Calculated properties

Bi5S8 in F-43m, neutral Bi self-interstitial (Bi_i), 26-atom cell / hybrid DFT (HSE06) / density of electronic states g(E) within roughly 0.4 eV on either side of the Fermi level: 0.083 states/eV per atom
HfRh2Zn in P4/mmm, neutral Rh monovacancy (VRh), 32-atom cell, from the pure elements / SevenNet-0 (machine-learned potential) / E_form: 2.18 eV